Simulation summary

Q: What does HSE06 on r2SCAN geometries give for a Ga atom (bonded to 5 O; 3.88 Å from the defect) at an O vacancy (charge +2; the missing O was bonded to 1 In and 2 Ga; nearest metals Ga at 1.7 Å, Ga at 2.0 Å, In at 2.5 Å, Ga at 3.0 Å and Ga at 3.0 Å) in amorphous In-Ga oxide (In:Ga = 1:2) (remark: such values missed their lab check; a learned potential made the glass)?
A: The quadrupole interaction constant C_Q of the ⁷¹Ga nucleus is -10.4 MHz.

Task: estimate the HSE06 on r2SCAN geometries result for a Ga atom (with a share of the trapped electrons; neighbours O at 1.90, 1.91 and 1.91 Å; nearest metal Ga at 2.47 Å; 1.51 Å from the defect) at an O vacancy with one H 2.8 Å away (charge -1; as H on metal; the missing O was bonded to 3 Ga; the metals nearest to the vacant site are Ga at 1.5 Å, Ga at 1.6 Å, Ga at 2.3 Å, Ga at 2.9 Å and Ga at 3.1 Å) in amorphous oxide of Ga and Zn in the atomic ratio 5:1 (remark: such values missed their lab check; a learned potential made the glass; metals trap two of the electrons).
Answer: quadrupole interaction constant C_Q of the ⁷¹Ga nucleus -18.7 MHz and EFG tensor asymmetry 0.25

Q: What does HSE06 on r2SCAN geometries give for a Ga atom (bonded to 5 O; 3.50 Å from the defect) at interstitial H (charge +1; as a hydroxyl; nearest metals Ga at 2.4 Å, Zn at 2.5 Å, Ga at 3.1 Å, Ga at 3.2 Å and Ga at 3.3 Å) in amorphous In-Ga-Zn oxide (In:Ga:Zn = 1:4:1) (remark: such values missed their lab check; a learned potential made the glass; includes a lasting rearrangement of the glass; the sign means little, as η is near 1)?
A: The quadrupole interaction constant C_Q of the ⁷¹Ga nucleus is -7.1 MHz.

Q: What does HSE06 on r2SCAN geometries give for a Ga atom (bonded to 4 O; 2.94 Å from the defect) at interstitial H (charge +1; as a hydroxyl; nearest metals In at 2.6 Å, In at 2.7 Å, In at 2.7 Å, Zn at 2.9 Å and Ga at 2.9 Å) in amorphous oxide with a metal composition of In:Ga:Zn = 5:1:6 (remark: such values missed their lab check; a learned potential made the glass; includes a lasting rearrangement of the glass)?
A: The quadrupole interaction constant C_Q of the ⁷¹Ga nucleus is 26.1 MHz.

Q: What does HSE06 on r2SCAN geometries give for a Ga atom (bonded to 5 O at 1.89 to 2.16 Å) (the higher in coupling of 2 such) in Ga<sub>2</sub>O<sub>3</sub> in the amorphous phase (sample 6, generated by quenching, no defect introduced) (remark: such values missed their lab check; a learned potential made the glass)?
A: The quadrupole interaction constant C_Q of the ⁷¹Ga nucleus is 20.4 MHz.

Q: What does HSE06 on r2SCAN geometries give for a Ga atom (with a share of the trapped electrons; neighbours O at 1.85, 1.85 and 2.19 Å; nearest metal Zn at 2.39 Å; 2.82 Å from the defect) at interstitial H (charge -1; as a hydroxyl; nearest metals Ga at 2.5 Å, Zn at 2.5 Å, Ga at 2.5 Å, Ga at 2.7 Å and Ga at 2.8 Å) in amorphous oxide of Ga and Zn in the atomic ratio 2:1 (remark: such values missed their lab check; a learned potential made the glass; metals trap two of the electrons)?
A: The quadrupole interaction constant C_Q of the ⁷¹Ga nucleus is 44.7 MHz and the EFG tensor asymmetry is 0.56.

Q: What does LAK on r2SCAN geometries give for a Ga atom (neighbours O at 1.85, 1.86, 1.93 and 1.94 Å; H at 1.87 Å; nearest metal Zn at 2.86 Å; 1.87 Å from the defect) at interstitial H (charge -1; as H on metal; nearest metals Ga at 1.9 Å, In at 1.9 Å, Ga at 3.0 Å, Ga at 3.2 Å and Ga at 3.3 Å) in amorphous oxide with a metal composition of In:Ga:Zn = 2:3:1 (remark: such values missed their lab check; a learned potential made the glass; usually not the lowest form at this charge)?
A: The quadrupole interaction constant C_Q of the ⁷¹Ga nucleus is -21.7 MHz and the EFG tensor asymmetry is 0.69.

Q: What does DFT (r2SCAN) give for a Ga atom (bonded to 5 O at 1.81 to 2.08 Å) in amorphous oxide of Ga and Zn in the atomic ratio 1:2 (sample 5, generated by quenching, no defect introduced) (remark: such values missed their lab check; a learned potential made the glass)?
A: The quadrupole interaction constant C_Q of the ⁷¹Ga nucleus is -23.6 MHz and the EFG tensor asymmetry is 0.22.